Computed values

Within r2SCAN+D3(BJ), AlMg2NaS4 (space group I-42m) (+2.4% biaxial strain parallel to (100)) (remark: without LO-TO splitting) is found to have a maximum zone-center phonon frequency (no LO-TO splitting) of 441 1/cm.
AlPS2SeTe (space group P1) was studied in SCAN+rVV10, where its ΔHf equals -0.48 eV atom⁻¹.
Within LAK, Sn2GeSi (space group C2) (-1.2% uniaxial strain along [100]) is found to have a mean atomic volume of 29.0 Å3/atom.
Cs2PdSe2 (space group Immm) was studied in DFT-PBEsol, where its bulk elastic modulus equals 29 GPa.